r²SCAN predicts that Ca₃Mg₂Cu₂P₄ [P3̄m1, trigonal] has a ΔEf of -1.05 eV atom⁻¹.